At the PBEsol level, a neutral silicon vacancy in rhombohedral Ba2PtSi (R3m) (28-atom cell) shows a near-Fermi-level density of states (DOS, window half-width ≈ 0.4 eV) of 0.804 states/eV per atom.
At the r2SCAN level, copper incorporated on the tin sublattice in L12 Pt3Sn (12.5% Cu) shows a near-Fermi-level density of states (DOS, window half-width ≈ 0.4 eV) of 0.487 states/eV per atom.
At the r2SCAN level, neutral tellurium on the scandium site (9-fold site) in orthorhombic Sc5Si2Te (Fmmm) (32-atom cell) shows a near-Fermi-level density of states (DOS, window half-width ≈ 0.4 eV) of 1.000 states/eV per atom.
According to WC, UPtGa5 (P4/mmm) (remark: not the ground state) has a near-Fermi-level density of states (DOS, window half-width ≈ 0.4 eV) of 0.947 states/eV per atom.
According to r2SCAN, copper incorporated on the cobalt sublattice (next to 4 Co, 4 Mn and 4 Ni) in tetragonal Mn2Co3Ni3 (P4mm) (16.7% Cu) has a near-Fermi-level density of states (DOS, window half-width ≈ 0.4 eV) of 0.693 states/eV per atom, a spin polarization around the Fermi energy of -48.98 %, a total magnetization of the cell of 27.57 Bohr magnetons and a highest spin moment of any atom of 3.628 Bohr magnetons.
At the r2SCAN+SOC level, arsenic incorporated on the nitrogen sublattice (site 4 of 4) in trigonal VW4CN4 (P3m1) (1 in 16) shows a near-Fermi-level density of states (DOS, window half-width ≈ 0.4 eV) of 0.337 states/eV per atom.
At the PBEsol level, HfTa4Si3 (I4/mcm) shows a near-Fermi-level density of states (DOS, window half-width ≈ 0.4 eV) of 0.580 states/eV per atom.
At the HSE12 level, tungsten incorporated on the aluminum sublattice in A15 Nb3Al (1 in 8) shows a near-Fermi-level density of states (DOS, window half-width ≈ 0.4 eV) of 0.810 states/eV per atom.
At the PBEsol level, hafnium incorporated on the niobium sublattice in tetragonal NbMo3 (P4/mmm) (1 in 8) shows a near-Fermi-level density of states (DOS, window half-width ≈ 0.4 eV) of 0.559 states/eV per atom.
According to PBEsol, barium incorporated on the potassium sublattice in trigonal K2TcF6 (P-3) (1 in 6) (remark: doubtful: the average over energy may be far from the value at the Fermi level itself, and can even change the other way) has a near-Fermi-level density of states (DOS, window half-width ≈ 0.4 eV) of 0.919 states/eV per atom.
According to HSE06, silver incorporated on the gold sublattice in rhombohedral Sc4AuCu2Ga (R-3m) (1 in 4) has a near-Fermi-level density of states (DOS, window half-width ≈ 0.4 eV) of 0.517 states/eV per atom.
According to HSE06, antimony incorporated on the iridium sublattice (site 1 of 2) in orthorhombic Ir2Si (Pnma) (1 in 16) has a near-Fermi-level density of states (DOS, window half-width ≈ 0.4 eV) of 0.330 states/eV per atom.